At the DFT (r2SCAN) level, GaAl$_7$P$_8$ (space group Pm) (-1% uniaxial deformation along [010]) shows a theoretical band-gap energy of 2.0 eV.